At the PET-OMat-S (machine-learned potential) level, intermetallic CaYb in No. 59 (remark: doubtful: it relaxed to a cell whose proportions differ from the given one's by over 8%) shows a wavenumber of the lowest-lying optical phonon at the Brillouin zone centre (negative if imaginary) of 30.48 1/cm.
According to r2SCAN, LaTaO4 in P2/c (+1% uniaxial strain along [001], other dimensions held) has a wavenumber of the lowest-lying optical phonon at the Brillouin zone centre (negative if imaginary) of 99.18 1/cm.
According to PBE+D3(BJ), HfSSe in C2/m (+2.4% shear strain between [010] and [100]) has a wavenumber of the lowest-lying optical phonon at the Brillouin zone centre (negative if imaginary) of 55.14 1/cm.
According to r2SCAN, yttrium thallium zinc phosphide (Y3TlZnP4) in No. 215 has a wavenumber of the lowest-lying optical phonon at the Brillouin zone centre (negative if imaginary) of 51.87 1/cm and an average high-frequency dielectric constant of 7.721.
At the PBEsol level, lithium cadmium antimonide (Li2CdSb) in No. 225 shows a wavenumber of the lowest-lying optical phonon at the Brillouin zone centre (negative if imaginary) of 79.56 1/cm.
According to MACE-MPA-0 (machine-learned potential), hafnium niobium nitride (HfNb5N6) in No. 12 has a wavenumber of the lowest-lying optical phonon at the Brillouin zone centre (negative if imaginary) of 47.98 1/cm.
At the PBEsol level, indium gallium telluride (InGaTe2) in No. 140 shows a wavenumber of the lowest-lying optical phonon at the Brillouin zone centre (negative if imaginary) of -41.81 1/cm.
According to PET-OMAD-S (machine-learned potential), thallium aluminum antimonide (TlAlSb2) in No. 115 (+4.5% shear, axes [100] and [001]) has a wavenumber of the lowest-lying optical phonon at the Brillouin zone centre (negative if imaginary) of 37.00 1/cm.
According to MACE-MPA-0 (machine-learned potential), PbCaFeNbO6 in F-43m has a wavenumber of the lowest-lying optical phonon at the Brillouin zone centre (negative if imaginary) of -193.0 1/cm.
At the PBE level, magnesium zinc oxide (Mg7ZnO8) in No. 10 ((010) biaxial strain, ε∥ = +3%, ε⊥ = 0) shows a wavenumber of the lowest-lying optical phonon at the Brillouin zone centre (negative if imaginary) of 112.1 1/cm, an average high-frequency dielectric constant of 3.488 and an isotropically averaged refractive index n(λ → ∞) of 1.868.
At the PBEsol level, intermetallic Ir2TlPb2 in No. 164 shows a wavenumber of the lowest-lying optical phonon at the Brillouin zone centre (negative if imaginary) of 66.45 1/cm.
At the PBE level, ZrO2 in P42/nmc (at 6 GPa) shows a wavenumber of the lowest-lying optical phonon at the Brillouin zone centre (negative if imaginary) of 115.3 1/cm, an average high-frequency dielectric constant of 5.524, an isotropically averaged refractive index n(λ → ∞) of 2.350 and a ne − no of -0.131. In experiments on ZrO2 (baddeleyite, P21/c) at ambient pressure, the size of the birefringence is 0.07 (single crystal, at 589 nm). In experiments on ZrO2 (tetragonal, P42/nmc), the refractive index is 2.05 (film, visible region, approximate). In experiments on ZrO2 (tetragonal, P42/nmc) at ambient pressure, the electronic permittivity is 4.9 (orientation average).
According to GFN1-xTB (tight binding), GeSi3 in No. 42 (-0.5% [001] uniaxial strain) has a wavenumber of the lowest-lying optical phonon at the Brillouin zone centre (negative if imaginary) of 101.0 1/cm.
According to PBEsol, tetragonal PbTiO3 in P4mm has a wavenumber of the lowest-lying optical phonon at the Brillouin zone centre (negative if imaginary) of 89.37 1/cm.
According to LDA, MgZnSbI in No. 156 has a wavenumber of the lowest-lying optical phonon at the Brillouin zone centre (negative if imaginary) of 19.01 1/cm.
According to PET-OMat-S (machine-learned potential), sodium lanthanum vanadium oxide (NaLaVO4) in No. 107 has a wavenumber of the lowest-lying optical phonon at the Brillouin zone centre (negative if imaginary) of 79.97 1/cm.
At the PBE level, Al2NP in No. 156 shows a wavenumber of the lowest-lying optical phonon at the Brillouin zone centre (negative if imaginary) of 148.3 1/cm.
At the PBE+D3(BJ) level, 2H-WSe2 in P63/mmc shows a wavenumber of the lowest-lying optical phonon at the Brillouin zone centre (negative if imaginary) of 26.79 1/cm.
At the MACE-MPA-0 (machine-learned potential) level, lead bismuth niobium oxide (Pb2BiNbO6) in No. 123 shows a wavenumber of the lowest-lying optical phonon at the Brillouin zone centre (negative if imaginary) of -265.2 1/cm.
At the PBE level, intermetallic Sc2AgAl in No. 216 shows a wavenumber of the lowest-lying optical phonon at the Brillouin zone centre (negative if imaginary) of 114.0 1/cm.
At the LDA level, intermetallic BaPb2Bi2 in No. 164 shows a wavenumber of the lowest-lying optical phonon at the Brillouin zone centre (negative if imaginary) of 28.08 1/cm.
According to PBEsol, GeSnO3 in No. 221 (using the GeTiO3 cell parameters) has a wavenumber of the lowest-lying optical phonon at the Brillouin zone centre (negative if imaginary) of -259.5 1/cm, an average high-frequency dielectric constant of 7.204, an isotropically averaged refractive index n(λ → ∞) of 2.684 and a ne − no of 0.000.
According to PET-OMAD-S+D3(BJ) (machine-learned potential), cubic strontium titanate has a wavenumber of the lowest-lying optical phonon at the Brillouin zone centre (negative if imaginary) of 72.62 1/cm.
According to Buckingham (force field), anatase (titanium dioxide) (biaxial ε∥ = +1%, (001) plane) has a wavenumber of the lowest-lying optical phonon at the Brillouin zone centre (negative if imaginary) of 227.7 1/cm.